Compound; Theory; C33 [GPa]; C44 [GPa]; C66 [GPa]
palmierite-type Sr3(PO4)2; vdW-DF2; 174; 37.5; 38.6